Compound & Space group & Method & Modulus of rigidity [GPa] & Young's modulus of elasticity [GPa] & Poisson's ratio & Density [g/cc] & Bulk modulus B [GPa] & Elastic anisotropy index Aᵁ \\
\hline
Ba3PdPt & C2/m & DFT-r2SCAN & 9.8 & 25.4 & 0.30 & 6.11 & 21.2 & 0.66 \\